compound  space group  system  method  computed band gap [eV]
PtSe2  -  2D sheet  LAK  1.66
Bi2S3  -  sheet  WC  1.02
Mg2CdGe3O6  #8  under an applied pressure of 3 GPa  HSE06@PBE  2.38
Ge4S3Se  -  2D sheet, fixed Sn4S3Se cell  HSE06  1.90
Sc2BiAlO6  #187  under an applied pressure of 16 GPa  HSE06  2.40
TiZr2HfSi4  #25  -  LDA (VWN)  0.00
Sr2TiZrO6  P4/mmm  at 6 GPa  PBEsol  1.92
Zn4S3Se  #156  -  HSE06@PBE  2.75